First-principles data

Ni6SiAs in P4/mmm was studied in HISS (remark: doubtful: the average over energy may be far from the value at the Fermi level itself, and can even change the other way), where its density of electronic states g(E) within roughly 0.2 eV on either side of the Fermi level equals 0.267 states/eV per atom.
LaAu2Zn3 in P6/mmm was studied in SevenNet-l3i5 (machine-learned potential), where its V/N equals 20.0 Å3/atom.
Within WC, InAg4Sn in C2/m is found to have a density of electronic states g(E) within roughly 0.2 eV on either side of the Fermi level of 0.290 states/eV per atom.
Within PBEsol, TlGaS$_2$ in I4/mcm, tetragonal is found to have a frequency of the lowest Γ-point optical mode (negative values denote imaginary frequencies) of -52.37 cm^-1.
Within optB86b-vdW, Mg$_2$MnRuAl$_2$ in Cmmm, orthorhombic is found to have a magnetic moment of 0.44 μ_B/atom.
Sc$_6$CuAuIn$_4$ in I4/mmm, tetragonal ((001) biaxial strain, ε = +1.5%) was studied in r2SCAN, where its frequency of the lowest Γ-point optical mode (negative values denote imaginary frequencies) equals -44.04 cm^-1.
Within PBEsol, Mg$_2$ZnCdO$_4$ in I$\bar{4}$, tetragonal is found to have a directionally averaged hole effective mass (harmonic mean) of 0.968 m0, a Voigt–Reuss–Hill shear modulus of 35.11 GPa, an E$_{Hill}$ of 96.03 GPa, a highest Γ-point phonon frequency of the simulation cell of 542.2 cm^-1, a MgCdO$_2$–MgZnO$_2$ mixing energy (I$\bar{4}$2d endmembers as reference) of 9.417 meV atom⁻¹ and a ν (Hill average) of 0.368.
Within r2SCAN, wurtz-stannite MgCu$_2$SiSe$_4$ (-2.4% axial strain in the [010] direction) is found to have a theoretical min. direct gap of 1.377 eV.
Sc3RuAg2 in P4/mmm (+1% uniaxial strain along [001]) was studied in HSEsol, where its frequency of the lowest Γ-point optical mode (negative values denote imaginary frequencies) equals 78.85 cm^-1.
Within SOGGA11-X, GeSi$_5$ in Imm2, orthorhombic (-2.25% [010] uniaxial strain, lateral dimensions fixed) is found to have a theoretical VBM–CBM gap of 2.50 eV.
Within SCAN+rVV10, ZrRuSe in F$\bar{4}$3m, cubic is found to have a V/N of 18.5 Å3/atom.
Ga$_5$AlAs$_4$N$_2$ in P3m1, trigonal was studied in r2SCAN, where its density of electronic states g(E) within roughly 0.4 eV on either side of the Fermi level equals 0.074 states/eV per atom.